First-principles data

RuMg2La2 (C2/c) | DFT-r2SCAN | volume-normalized absorption cross section of a small nanosphere in water (400–700 nm): 17 μm²/μm³ | volume-normalized absorption cross section of a small nanosphere in water (700–1350 nm): 6.2 μm²/μm³
Au4Nb5Si4 (I4/m) | DFT-r2SCAN | volume-normalized absorption cross section of a small nanosphere in water (400–700 nm): 13 μm²/μm³ | volume-normalized absorption cross section of a small nanosphere in water (700–1350 nm): 4.5 μm²/μm³
InCu4Y5 (P4/mmm) | DFT-r2SCAN | volume-normalized absorption cross section of a small nanosphere in water (400–700 nm): 21 μm²/μm³ | volume-normalized absorption cross section of a small nanosphere in water (700–1350 nm): 8.8 μm²/μm³
Sn3AgMg4Ba2 (P-4m2) | DFT-r2SCAN | volume-normalized absorption cross section of a small nanosphere in water (400–700 nm): 13 μm²/μm³ | volume-normalized absorption cross section of a small nanosphere in water (700–1350 nm): 6.1 μm²/μm³
NiCa (Pnma) | DFT-r2SCAN | volume-normalized absorption cross section of a small nanosphere in water (400–700 nm): 19 μm²/μm³ | volume-normalized absorption cross section of a small nanosphere in water (700–1350 nm): 7.0 μm²/μm³
Ti2VPtC (P4/mmm) | DFT-r2SCAN | volume-normalized absorption cross section of a small nanosphere in water (400–700 nm): 11 μm²/μm³ | volume-normalized absorption cross section of a small nanosphere in water (700–1350 nm): 4.8 μm²/μm³
Ni5CaSb3 (Cmcm) | DFT-r2SCAN | volume-normalized absorption cross section of a small nanosphere in water (400–700 nm): 25 μm²/μm³ | volume-normalized absorption cross section of a small nanosphere in water (700–1350 nm): 6.1 μm²/μm³
AgCaSr (Pnma) | DFT-r2SCAN | volume-normalized absorption cross section of a small nanosphere in water (400–700 nm): 61 μm²/μm³ | volume-normalized absorption cross section of a small nanosphere in water (700–1350 nm): 5.2 μm²/μm³